Simulation summary

r2SCAN+rVV10 predicts that the (001) surface of Cu2CdSiTe2S2 (Fmm2) has a surface energy of 0.5 J/m2.
r2SCAN gives Sr2GeO4 (I4/mmm) a shear modulus of 81 GPa and a Young's modulus of 201 GPa.
strained cells' stresses (r2SCAN+rVV10) gives InAsSe (Pnma) a longitudinal modulus, as AMSET was given it of 40 GPa.
r2SCAN predicts that NaLiHfO3 (C2/c) has a bulk modulus of 110 GPa.
Boltzmann equation in r2SCAN gives chalcopyrite AgGaTe2 a share of the lattice thermal conductivity that is tunnelling between modes at 300 K by the Boltzmann equation in r2SCAN of 5.00 %, a ratio of the best direction's lattice thermal conductivity to the worst's at 300 K by the Boltzmann equation in r2SCAN of 1.02, a lattice thermal conductivity in its worst direction at 300 K by the Boltzmann equation in r2SCAN of 1.69 W/(m K), a mean width of the phonons, as a share of their frequency, at 300 K by the Boltzmann equation in r2SCAN of 3.10 % and a mean lattice thermal conductivity in r2SCAN at 300 K of 1.7 W/(m K). In the lab, it shows a thermal conductivity of 1 W/(m K) (chalcopyrite, 300 K).
r2SCAN predicts that FeGa2Al6 (P-62m) has a shear modulus of 48 GPa and a Young's modulus of 123 GPa.
PBEsol predicts that Y2Ge (P-62m) has a volume of 25 Å³/atom.
r2SCAN gives Ni20Zn3B6 (Fm-3m) a density of 8.49 g/cm³, an energy above competing phases of -13 meV/atom, a cohesive energy of 4.91 eV/atom and a states at Fermi level of 0.46 per eV per atom.
r2SCAN gives the (101) surface of Tl2SeBr4 (I4/mmm) an ionization energy of 5.5 eV.
HSE06 gives MgZnTeSe (R3m) a calculated band gap of 2.5 eV.
r2SCAN+rVV10 predicts that the (001) surface plane of RbLiO (Pnma) has an ionization energy of 2.0 eV.
HSEsol gives Tl3Cu3Ta2S8 (C2) a formation energy of -0.7 eV/atom.